{"compound": "rutile tin dioxide", "system": "Fe_Sn center, charge 0, spin 2, about D2h symmetry, nucleus: O with 2 Sn at 2.03 to 2.04 Å and 1 Fe at 2.06 Å, 2.06 Å from the atom with the most spin, mean of 2 alike", "method": "r2SCAN on HSE06 geometries", "quadrupolar coupling constant χ of oxygen-17 [MHz]": 5.96, "net spin within the atom's Voronoi cell [electrons]": 0.117}
{"compound": "outward diffusion of N at the Al-terminated θ-CuAl2(001) surface", "system": "the most weakly bound atom of an adsorbed layer of 5.5 N atoms/nm² (4 per cell), with the others left on the surface, from its most stable site up to 2.15 Å deep to that on the surface", "method": "BEEF-vdW on rescaled rev-vdW-DF2 geometries", "remark": "not checked against measurements; a whole plane shifted sideways, so it may depend on the slab's size; the saddle leads to a state with a displaced host atom", "overall ΔE‡ (no ZPE correction) [eV]": 0.98}
{"compound": "In-Ga-Zn oxide (amorphous, 2:1:1 metal atomic ratio)", "system": "O atom (neighbours Ga at 1.88 Å (which has 4 O), Ga at 2.02 Å (5 O), In at 2.15 Å (6 O), In at 2.40 Å (6 O); 2.6 Å from the defect) at an O vacancy (charge +2; the missing O was bonded to 2 Ga and 1 Zn; nearest metals Zn at 2.0 Å, Ga at 2.2 Å, Ga at 2.3 Å, Ga at 2.5 Å and Ga at 3.3 Å)", "method": "LAK ΔSCF on r2SCAN geometries", "remark": "not checked against measurements; a learned potential made the glass; without the cell's charged background, about 0.2 eV higher per unit of positive charge", "O 1s core-level shift (CLS) from the mean O binding energy in the pristine film [eV]": 0.66}
{"compound": "amorphous In-Ga-Zn oxide (In:Ga:Zn = 1:1:2)", "system": "O atom (bonded to 2 In and 1 Ga; 3.29 Å from the defect) at an O vacancy (charge +2; the missing O was bonded to 1 In, 1 Ga and 2 Zn; nearest metals Zn at 2.4 Å, Zn at 2.4 Å, Ga at 2.6 Å, Zn at 3.3 Å and Ga at 3.4 Å)", "method": "LAK on r2SCAN geometries", "remark": "such values missed their lab check; a learned potential made the glass; includes a lasting rearrangement of the glass; the sign means little, as η is near 1", "oxygen-17 quadrupolar coupling C_Q [MHz]": 3.71}
{"compound": "reaction SO2Br(g) + e⁻ → SOBr⁻(g) + O(g)", "method": "ωB97M-V//ωB97X-D3(BJ)", "remark": "not checked against measurements; a ground state's spin is unsure", "reaction threshold energy from thermochemistry at 0 K [eV]": 1.67}
{"compound": "the reaction SiCl2OCH(CH2N(CH3)2)(CH3)* → SiClOCH(CH2N(CH3)2)(CH3)* + Cl* on Ni/Si-terminated NiSi(010) (axes b < a < c)", "method": "rev-vdW-DF2", "remark": "this method missed its lab check; the surface itself rearranges", "barrier height from the adsorbed reactant to the transition state [eV]": 0.60}
{"compound": "gas-phase reaction SbMe3 + HF → SbMe2F + CH4", "method": "CCSD(T)//PBE0-D3(BJ)", "remark": "not checked against measurements; the barrier from the reactants' complex may be much higher", "apparent enthalpy barrier of the single step at 298 K, relative to infinitely separated reactants [kJ mol⁻¹]": 140.2}
{"compound": "gaseous GaO⁻", "system": "singlet, anion of: gallium monoxide", "method": "ωB97X-D3(BJ)", "Ga–O distance [Å]": 1.709}
{"compound": "CH3C(O)CHCHCHC* + O* -> CH3C(O)CHCCHC* + OH* on Ru (0001)", "method": "rev-vdW-DF2", "remark": "not checked against measurements", "reaction energy E_rxn, non-interacting separate adsorbates [eV]": 0.47}
{"compound": "bcc Mo(100) under a thin melt-quenched Ta layer", "system": "layer of 30 atoms per nm², mean of 2 samples, 159 Å² surface cell", "method": "PBEsol + Boltzmann transport", "remark": "the same calculation in r2SCAN missed its lab check; a learned potential made the layer; the bare face reconstructs in this cell; so thin a layer can crystallize, which makes the result depend on the cell", "fraction of drift momentum lost in surface scattering, 1 - p (0 if specular)": 0.695, "(ρ − ρ_bulk)·d per surface of a thick film [μΩ cm nm]": 8.51}
{"compound": "4-atom Pd nucleus on a W(110) substrate", "system": "lowest flat-lying form", "method": "r2SCAN+rVV10", "d_min(Pd-Pd) in the cluster [Å]": 2.76, "shortest adsorbate–W(surface) distance [Å]": 2.54, "net Bader charge of the cluster [e]": -2.05, "Hirshfeld-partitioned net spin moment on the supported cluster [μB]": 0.0, "adhesion energy relative to the free cluster frozen in its supported geometry (positive = bound) [eV]": 17.27}
{"compound": "one Hf atom on free-standing monolayer 1T-PtSe2 with one Pt vacancy", "method": "RPBE on r2SCAN+rVV10 geometries", "remark": "the same calculation in r2SCAN+rVV10 missed its lab check; may not be converged; the atom pulls one of the sheet's from its place; a much deeper state that heals the lattice may be missing", "adsorption energy at the most stable site, relative to the isolated atom (positive = bound) [eV]": 11.21}
{"compound": "free-standing (100) slab of polar orthorhombic (Pca21) ZrO2 with 6 cation layers", "system": "polar axis c, 1×2 cell, bare, doped with 1 Ge for Zr per 51 Å² cell, dopants in the outermost cation layer", "method": "r2SCAN on r2SCAN+rVV10 geometries", "remark": "not checked against measurements", "Ge solution energy with rutile GeO2 as reactant and monoclinic ZrO2 as product [eV per Ge]": -0.445, "doping-induced change in the vacuum level difference (dopant-side surface minus opposite surface) [eV]": -0.03}
{"compound": "aluminum phosphide", "space_group": "F-43m", "system": "Al-site B at the (111) ISF, charge 0", "method": "PBEsol on rescaled r2SCAN geometries (VASP)", "remark": "not checked against measurements", "segregation energy at the site closest to the fault plane (negative = bound) [eV]": 0.022, "minimum segregation energy among sites near the fault, negative if attractive [eV]": -0.016}
{"compound": "a-SiBCN containing 8 at.% H (Si28B24N54C8H10 cell)", "system": "reaction Si-N + H2O → Si-OH + H-N of one molecule with one Si-N bond, at one 1.86 Å bond picked for a low transition state, with the attacked Si bonded to 3 N and 1 C, and the leaving N to 3 Si at angles of 107° and 119° to the bond, in the product", "method": "r2SCAN+rVV10", "remark": "the glass is a bond-switching model", "distance between the attacked Si and the leaving N [Å]": 2.55, "distance from the molecule-derived O to the attacked Si site [Å]": 1.66, "distance between the attacking molecule's oxygen and the transferring hydrogen [Å]": 2.62, "N···H distance (leaving atom to transferred atom) [Å]": 1.02}
{"compound": "reaction IrH3(g) + e⁻ → IrH2⁻(g) + H(g)", "method": "r2SCAN-D4//ωB97X-D3(BJ)", "remark": "not checked against measurements; a ground state's spin is unsure", "reaction threshold energy from thermochemistry at 0 K [eV]": 2.29}